Simulation summary

According to PBEsol, rhombohedral AlGa3PSb3 (space group R3m) has a calculated band gap of 0.0 eV.